First-principles data

## HfZrN2 in P-6m2, P substituting for N (site 2 of 4), 4.17% P
PBEsol results
density of states within about 0.4 eV of the Fermi level: 0.261 states/eV per atom

## Pb₃ZrHfSnO₉ in No. 8
PBEsol results
mean distance from Sn to its 6 nearest neighbours: 2.067 Å
mean distance from Hf to its 6 nearest neighbours: 2.081 Å

## Sr₅CaNb₂O₈ in No. 139
SevenNet-l3i5 (machine-learned potential) results
remark: doubtful: the cell and its end members may not have kept one structure
energy of mixing from Ca3NbO4 and Sr3NbO4 in the Pm-3m structure: 9.083 meV/atom

## zinc-blende BeSe in No. 216, As_Se center, 1 of 27 replaced
PBEsol results
calculated widest gap near the Fermi level: 2.182 eV
calculated gap between filled and empty levels: 0.000 eV
measured: undoped BeSe (F-43m): band gap = 4.2 eV